DFT results

DFT (r2SCAN) gives a Ga atom (bonded to 4 O; 3.45 Å from the defect) at an O vacancy holding one H (charge -1; as H on metal; the missing O was bonded to 3 In; nearest metals In at 1.9 Å, In at 2.0 Å, In at 2.2 Å, Zn at 3.0 Å and In at 3.1 Å) in amorphous InGaZnO4 (remark: not checked against measurements; a learned potential made the glass; it may ionize in a larger cell; metals trap two of the electrons, and in HSE06 such forms are almost never as stable as charge +1; without the cell's charged background, about 0.2 eV higher per unit of positive charge; with the core hole its sign may differ) an initial-state ΔBE(Ga 1s) vs. the Ga mean in the defect-free film of -0.06 eV and a defect-induced initial-state shift in the Ga 1s binding energy of the same atom of -0.10 eV. DFT (r2SCAN) gives a Ga atom (with a share of the trapped electrons; neighbours O at 1.86, 1.88 and 1.89 Å; nearest metal Ga at 2.56 Å; 1.65 Å from the defect) at an O vacancy (charge 0; the missing O was bonded to 4 Ga; nearest metals Ga at 1.3 Å, Ga at 1.6 Å, Ga at 2.3 Å, Ga at 2.3 Å and Ga at 3.4 Å) in amorphous In-Ga mixed oxide with a molar In-to-Ga ratio of 1:5 (remark: not checked against measurements; a learned potential made the glass; with the core hole its sign may differ) an initial-state ΔBE(Ga 1s) vs. the Ga mean in the defect-free film of -0.08 eV and a defect-induced initial-state shift in the Ga 1s binding energy of the same atom of 0.11 eV. DFT (r2SCAN) predicts that a Ga atom (bonded to 4 O; 2.94 Å from the defect) at interstitial H (charge +1; as a hydroxyl; nearest metals Ga at 2.4 Å, Zn at 2.5 Å, Ga at 2.9 Å, In at 3.0 Å and In at 3.0 Å) in amorphous In-Ga-Zn oxide (In:Ga:Zn = 1:3:2) (remark: not checked against measurements; a learned potential made the glass; without the cell's charged background, about 0.2 eV higher per unit of positive charge; with the core hole its sign may differ) has an initial-state ΔBE(Ga 1s) vs. the Ga mean in the defect-free film of -0.13 eV and a defect-induced initial-state shift in the Ga 1s binding energy of the same atom of 0.09 eV. DFT (r2SCAN) predicts that a Ga atom (bonded to 5 O; 3.51 Å from the defect) at interstitial H (charge -1; as H on metal; nearest metals Ga at 1.6 Å, Ga at 2.1 Å, Ga at 2.8 Å, Ga at 2.8 Å and Ga at 3.5 Å) in amorphous Ga2O3 (remark: not checked against measurements; a learned potential made the glass; usually not the lowest form at this charge; without the cell's charged background, about 0.2 eV higher per unit of positive charge; with the core hole its sign may differ) has an initial-state ΔBE(Ga 1s) vs. the Ga mean in the defect-free film of -0.29 eV and a defect-induced initial-state shift in the Ga 1s binding energy of the same atom of -0.10 eV. DFT (r2SCAN) gives a Ga atom (bonded to 4 O; 3.47 Å from the defect) at an O vacancy holding one H (charge +1; as H on metal; the missing O was bonded to 3 In and 1 Zn; nearest metals In at 1.9 Å, In at 2.2 Å, In at 2.3 Å, Ga at 3.5 Å and Zn at 3.5 Å) in amorphous multicomponent oxide with In, Ga and Zn cations in a mole ratio of 2:1:1 (remark: not checked against measurements; a learned potential made the glass; includes a lasting rearrangement of the glass; without the cell's charged background, about 0.2 eV higher per unit of positive charge; with the core hole its sign may differ) an initial-state ΔBE(Ga 1s) vs. the Ga mean in the defect-free film of -0.43 eV and a defect-induced initial-state shift in the Ga 1s binding energy of the same atom of -0.03 eV. DFT (r2SCAN) gives a Ga atom (bonded to 4 O; 3.64 Å from the defect) at an O vacancy holding one H (charge +1; as H on metal; the missing O was bonded to 1 In and 2 Ga; nearest metals Ga at 1.7 Å, In at 2.2 Å, Ga at 2.8 Å, In at 3.4 Å and Ga at 3.6 Å) in amorphous In-Ga mixed oxide with a molar In-to-Ga ratio of 1:1 (remark: not checked against measurements; a learned potential made the glass; includes a lasting rearrangement of the glass; without the cell's charged background, about 0.2 eV higher per unit of positive charge; with the core hole its sign may differ) an initial-state ΔBE(Ga 1s) vs. the Ga mean in the defect-free film of 0.09 eV and a defect-induced initial-state shift in the Ga 1s binding energy of the same atom of -0.08 eV. DFT (r2SCAN) predicts that a Ga atom (bonded to 4 O; 3.85 Å from the defect) at an O vacancy (charge 0; the missing O was bonded to 2 In and 2 Ga; nearest metals In at 1.9 Å, Ga at 2.2 Å, In at 2.3 Å, Ga at 2.4 Å and In at 2.9 Å) in amorphous multicomponent oxide with In, Ga and Zn cations in a mole ratio of 3:2:1 (remark: not checked against measurements; a learned potential made the glass; with the core hole its sign may differ) has an initial-state ΔBE(Ga 1s) vs. the Ga mean in the defect-free film of 0.54 eV and a defect-induced initial-state shift in the Ga 1s binding energy of the same atom of 0.25 eV. DFT (r2SCAN) predicts that a Ga atom (bonded to 4 O; 2.34 Å from the defect) at interstitial H (charge -1; as a hydroxyl; nearest metals Ga at 2.3 Å, In at 2.7 Å, Ga at 2.9 Å, In at 2.9 Å and Ga at 2.9 Å) in amorphous multicomponent oxide with In, Ga and Zn cations in a mole ratio of 2:2:1 (remark: not checked against measurements; a learned potential made the glass; metals trap two of the electrons, and in HSE06 such forms are almost never as stable as charge +1; without the cell's charged background, about 0.2 eV higher per unit of positive charge; with the core hole its sign may differ) has an initial-state ΔBE(Ga 1s) vs. the Ga mean in the defect-free film of 0.24 eV and a defect-induced initial-state shift in the Ga 1s binding energy of the same atom of 0.12 eV.